Calculated properties

Q: What does r2SCAN+D3(BJ) give for C7H6IN3O4S2 [P1]?
A: The theoretical E_g^dir is 3.547 eV.